HSE06 on r²SCAN geometries predicts that an In atom (bonded to 6 O at 2.05 to 2.27 Å) in amorphous oxide of In and Zn in the atomic ratio 1:2 (defect-free quenched configuration #6) (remark: such values missed their lab check, which had only other elements; a learned potential made the glass) has a QCC C_Q for In-115 of 168 MHz.
LAK on r²SCAN geometries predicts that an In atom (bonded to 6 O; 3.87 Å from the defect) at an O vacancy holding one H (charge +1; as H on metal; the missing O was bonded to 1 In and 2 Ga; nearest metals Ga at 1.9 Å, Ga at 2.5 Å, In at 2.6 Å, In at 2.9 Å and Ga at 3.6 Å) in amorphous oxide of In and Ga in the atomic ratio 2:1 (remark: such values missed their lab check, which had only other elements; a learned potential made the glass) has a QCC C_Q for In-115 of 144 MHz.
r²SCAN gives an In atom (bonded to 5 O at 2.03 to 2.20 Å) in In2O3 (amorphous) (defect-free quenched configuration #7) (remark: such values missed their lab check, which had only other elements; a learned potential made the glass) a QCC C_Q for In-115 of 262 MHz and a η (EFG) of 0.54.
HSE06 on r²SCAN geometries predicts that an In atom (bonded to 4 O and 1 H; to 5 O without the defect; 1.91 Å from the defect) at an O vacancy holding one H (charge +1; as H on metal; the missing O was bonded to 1 In and 3 Zn; nearest metals In at 2.0 Å, Zn at 2.1 Å, Zn at 2.3 Å, Zn at 3.1 Å and Zn at 3.2 Å) in amorphous In-Zn oxide (In:Zn = 1:5) (remark: such values missed their lab check, which had only other elements; a learned potential made the glass) has a QCC C_Q for In-115 of -203 MHz.
HSE06 on r²SCAN geometries predicts that an In atom (bonded to 6 O; 2.63 Å from the defect) at interstitial H (charge +1; as a hydroxyl; nearest metals Ga at 2.4 Å, In at 2.6 Å, In at 2.7 Å, In at 3.4 Å and In at 3.6 Å) in amorphous In-Ga oxide (In:Ga = 3:1) (remark: such values missed their lab check, which had only other elements; a learned potential made the glass; the sign means little, as η is near 1) has a QCC C_Q for In-115 of 244 MHz.
r²SCAN gives an In atom (bonded to 5 O; to 6 O without the defect; 2.85 Å from the defect) at interstitial H (charge +1; as a hydroxyl; nearest metals Ga at 2.5 Å, In at 2.7 Å, In at 2.9 Å, Zn at 3.1 Å and Ga at 3.1 Å) in amorphous In-Ga-Zn-O (In:Ga:Zn = 2:3:1) (remark: such values missed their lab check, which had only other elements; a learned potential made the glass) a QCC C_Q for In-115 of 281 MHz and a η (EFG) of 0.45.
HSE06 on r²SCAN geometries predicts that an In atom (bonded to 5 O; 2.92 Å from the defect) at interstitial H (charge -1; as H on metal; nearest metals In at 1.8 Å, In at 2.6 Å, In at 2.9 Å, In at 3.0 Å and In at 3.1 Å) in amorphous In-Ga-Zn-O (In:Ga:Zn = 10:1:1) (remark: such values missed their lab check, which had only other elements; a learned potential made the glass; the structure isn't a minimum in HSE06; usually not the lowest form at this charge; the sign means little, as η is near 1) has a QCC C_Q for In-115 of 247 MHz.
r²SCAN predicts that an In atom (bonded to 6 O at 2.11 to 2.33 Å) in amorphous In-Ga-Zn-O (In:Ga:Zn = 4:1:1) (defect-free quenched configuration #5) (remark: such values missed their lab check, which had only other elements; a learned potential made the glass; the sign means little, as η is near 1) has a QCC C_Q for In-115 of -90 MHz and a η (EFG) of 0.95.
LAK on r²SCAN geometries gives an In atom (bonded to 5 O; to 6 O without the defect; 2.58 Å from the defect) at an O vacancy with two H 2.1 and 4.1 Å away (charge +2; as one H on metal and a hydroxyl; the missing O was bonded to 1 In and 2 Ga; the metals nearest to the vacant site are Ga at 2.4 Å, In at 2.5 Å, Ga at 2.6 Å, In at 3.2 Å and In at 3.3 Å) in amorphous In-Ga-Zn oxide (In:Ga:Zn = 3:2:1) (remark: such values missed their lab check, which had only other elements; a learned potential made the glass) a QCC C_Q for In-115 of -150 MHz.
LAK on r²SCAN geometries predicts that an In atom (bonded to 5 O; 3.92 Å from the defect) at an O vacancy holding two H (charge +2; as one H on metal and a hydroxyl; the missing O was bonded to 4 In; nearest metals In at 1.9 Å, In at 2.4 Å, In at 2.5 Å, In at 2.9 Å and Zn at 3.5 Å) in amorphous oxide of In and Zn in the atomic ratio 2:1 (remark: such values missed their lab check, which had only other elements; a learned potential made the glass) has a QCC C_Q for In-115 of 344 MHz.
r²SCAN gives an In atom (bonded to 4 O; to 5 O without the defect; 3.58 Å from the defect) at interstitial H (charge -1; as H on metal; nearest metals In at 1.9 Å, In at 2.0 Å, Zn at 2.7 Å, In at 2.9 Å and In at 3.5 Å) in amorphous oxide of In and Zn in the atomic ratio 5:1 (remark: such values missed their lab check, which had only other elements; a learned potential made the glass; usually not the lowest form at this charge; includes a lasting rearrangement of the glass) a QCC C_Q for In-115 of 176 MHz and a η (EFG) of 0.83.
LAK on r²SCAN geometries gives an In atom (bonded to 5 O; 3.44 Å from the defect) at interstitial H (charge -1; as a hydroxyl; nearest metals Ga at 2.3 Å, Ga at 2.5 Å, In at 2.5 Å, In at 3.2 Å and In at 3.2 Å) in amorphous oxide of In and Ga in the atomic ratio 1:1 (remark: such values missed their lab check, which had only other elements; a learned potential made the glass; metals trap two of the electrons, and in HSE06 such forms are almost never as stable as charge +1; includes a lasting rearrangement of the glass) a QCC C_Q for In-115 of 197 MHz.